First-principles data

Crystal, Symmetry, Theory, Net magnetic moment [μB/atom]
GdGaO3, R3c, WC, 1.40